{"formula": "Al6 Mg1 Nb6 O18", "sg": "R-3", "xc": "DFT-r2SCAN", "volume [Å³/atom]": 11.2}